First-principles data

- freestanding (011)-oriented Hf0.5Zr0.5O2 thin film 8 cation layers thick, cut from the ferroelectric orthorhombic Pca2_1 phase, polarization along c, alternating Hf and Zr planes, 2 F⁻ adsorbed on the positive surface and as many O replaced by F on the negative surface per 37 Å² cell: r2SCAN+rVV10 (remark: not checked against measurements) energy of the uncleaved crystal above the bulk monoclinic phase (space group P21/c) 38.7 meV per cation